Simulation summary

Formula	Symmetry	Method	Result
Co₂GeS₄	Pmn2₁, orthorhombic	DFT (r2SCAN)	largest atomic moment 2.22 μB; magnetisation 0.00 T; lead of parallel spins over the best other order -114 meV per magnetic atom
LiV₈O₁₂	Cc, monoclinic	r2SCAN+U	magnetic moment 0.00 μB/atom
W₂Be₂C₃	P6₃/mmc, hexagonal	DFT (r2SCAN)	bulk modulus 324 GPa
In₂Al	Immm, orthorhombic	DFT (r2SCAN)	density 6.14 g/cm³; energy above competing phases 165 meV/atom; cohesive energy 2.63 eV/atom; states at Fermi level 0.44 per eV per atom
TaMoMn₄Al₂	P4/mmm, tetragonal	DFT-PBEsol	density 9.02 g/cm³; energy above competing phases 35 meV/atom; states at Fermi level 0.78 per eV per atom
Ga2SnVO4	C2/m	r2SCAN+U+rVV10	density 5.33 g/cm³; energy above competing phases 193 meV/atom; states at Fermi level 0.24 per eV per atom
PtAl₄Ge₅	Cmmm, orthorhombic	DFT (r2SCAN)	formation energy -0.26 eV/atom
SrSc₂SiO₆	C2, monoclinic	DFT (r2SCAN)	density 3.80 g/cm³; energy above competing phases 70 meV/atom; cohesive energy 6.65 eV/atom